Calculated properties

gaseous Hf(SiH3)(OMe)3 (name: trimethoxo(silyl)hafnium) was studied in G0W0@ωB97X-D3(BJ)//ωB97X-D3(BJ) (remark: not checked against measurements), where its BE of occupied level 1 (levels counted from the highest, degeneracies grouped) equals 8.7 eV, its BE of occupied level 2 (levels counted from the highest, degeneracies grouped) equals 10.5 eV, its BE of occupied level 3 (levels counted from the highest, degeneracies grouped) equals 10.9 eV, its BE of occupied level 4 (levels counted from the highest, degeneracies grouped) equals 11.5 eV, its BE of occupied level 5 (levels counted from the highest, degeneracies grouped) equals 15.4 eV and its BE of occupied level 6 (levels counted from the highest, degeneracies grouped) equals 15.6 eV.

Within G0W0@ωB97X-D3(BJ)//ωB97X-D3(BJ), gaseous Mo(NtBu)(NH2) (name: amido(tert-butylimido)molybdenum) (remark: not checked against measurements) is found to have a BE of occupied level 1 (levels counted from the highest, degeneracies grouped) of 7.5 eV, a BE of occupied level 2 (levels counted from the highest, degeneracies grouped) of 7.7 eV, a BE of occupied level 3 (levels counted from the highest, degeneracies grouped) of 8.1 eV, a BE of occupied level 4 (levels counted from the highest, degeneracies grouped) of 9.0 eV, a BE of occupied level 5 (levels counted from the highest, degeneracies grouped) of 9.4 eV and a BE of occupied level 6 (levels counted from the highest, degeneracies grouped) of 9.4 eV.

Within G0W0@ωB97X-D3(BJ)//ωB97X-D3(BJ), gaseous MoMeCl (name: chloro(methyl)molybdenum) (remark: not checked against measurements) is found to have a BE of occupied level 1 (levels counted from the highest, degeneracies grouped) of 8.4 eV, a BE of occupied level 2 (levels counted from the highest, degeneracies grouped) of 8.4 eV, a BE of occupied level 3 (levels counted from the highest, degeneracies grouped) of 8.9 eV, a BE of occupied level 4 (levels counted from the highest, degeneracies grouped) of 10.2 eV, a BE of occupied level 5 (levels counted from the highest, degeneracies grouped) of 10.6 eV and a BE of occupied level 6 (levels counted from the highest, degeneracies grouped) of 11.2 eV.

Within G0W0@ωB97X-D3(BJ)//ωB97X-D3(BJ), gaseous BiO (name: bismuth monoxide) (remark: not checked against measurements) is found to have a BE of occupied level 1 (levels counted from the highest, degeneracies grouped) of 7.7 eV, a BE of occupied level 2 (levels counted from the highest, degeneracies grouped) of 10.0 eV, a BE of occupied level 3 (levels counted from the highest, degeneracies grouped) of 10.4 eV, a BE of occupied level 4 (levels counted from the highest, degeneracies grouped) of 10.6 eV, a BE of occupied level 5 (levels counted from the highest, degeneracies grouped) of 10.9 eV and a BE of occupied level 6 (levels counted from the highest, degeneracies grouped) of 11.2 eV.

gaseous SnCl2(OEt) (name: dichloro(ethoxo)tin) was studied in G0W0@ωB97X-D3(BJ)//ωB97X-D3(BJ) (remark: not checked against measurements), where its BE of occupied level 1 (levels counted from the highest, degeneracies grouped) equals 9.4 eV, its BE of occupied level 2 (levels counted from the highest, degeneracies grouped) equals 10.7 eV, its BE of occupied level 3 (levels counted from the highest, degeneracies grouped) equals 11.0 eV, its BE of occupied level 4 (levels counted from the highest, degeneracies grouped) equals 11.1 eV, its BE of occupied level 5 (levels counted from the highest, degeneracies grouped) equals 11.6 eV and its BE of occupied level 6 (levels counted from the highest, degeneracies grouped) equals 11.8 eV.

gaseous ZnH(OH) (name: hydrido(hydroxo)zinc) was studied in G0W0@ωB97X-D3(BJ)//ωB97X-D3(BJ), where its BE of occupied level 1 (levels counted from the highest, degeneracies grouped) equals 11.1 eV.

gaseous Mg(tBu)2 (name: bis(tert-butyl)magnesium) was studied in G0W0@ωB97X-D3(BJ)//ωB97X-D3(BJ), where its BE of occupied level 1 (levels counted from the highest, degeneracies grouped) equals 7.6 eV.

gaseous BCl2(NEt2) (name: dichloro(diethylamino)borane) was studied in G0W0@ωB97X-D3(BJ)//ωB97X-D3(BJ), where its BE of occupied level 1 (levels counted from the highest, degeneracies grouped) equals 9.7 eV, its BE of occupied level 2 (levels counted from the highest, degeneracies grouped) equals 11.2 eV, its BE of occupied level 3 (levels counted from the highest, degeneracies grouped) equals 11.7 eV, its BE of occupied level 4 (levels counted from the highest, degeneracies grouped) equals 12.0 eV, its BE of occupied level 5 (levels counted from the highest, degeneracies grouped) equals 12.8 eV and its BE of occupied level 6 (levels counted from the highest, degeneracies grouped) equals 13.0 eV.

gaseous Si(NH2)(NMe2)2 (name: amidobis(dimethylamido)silicon) was studied in G0W0@ωB97X-D3(BJ)//ωB97X-D3(BJ) (remark: not checked against measurements), where its BE of occupied level 1 (levels counted from the highest, degeneracies grouped) equals 6.6 eV, its BE of occupied level 2 (levels counted from the highest, degeneracies grouped) equals 8.4 eV, its BE of occupied level 3 (levels counted from the highest, degeneracies grouped) equals 8.7 eV, its BE of occupied level 4 (levels counted from the highest, degeneracies grouped) equals 9.3 eV, its BE of occupied level 5 (levels counted from the highest, degeneracies grouped) equals 10.0 eV and its BE of occupied level 6 (levels counted from the highest, degeneracies grouped) equals 10.5 eV.

gaseous MoCl2Br3 (name: tribromodichloromolybdenum) was studied in G0W0@ωB97X-D3(BJ)//ωB97X-D3(BJ) (remark: not checked against measurements), where its BE of occupied level 1 (levels counted from the highest, degeneracies grouped) equals 9.3 eV, its BE of occupied level 2 (levels counted from the highest, degeneracies grouped) equals 9.8 eV, its BE of occupied level 3 (levels counted from the highest, degeneracies grouped) equals 10.4 eV, its BE of occupied level 4 (levels counted from the highest, degeneracies grouped) equals 10.6 eV, its BE of occupied level 5 (levels counted from the highest, degeneracies grouped) equals 10.9 eV and its BE of occupied level 6 (levels counted from the highest, degeneracies grouped) equals 11.2 eV.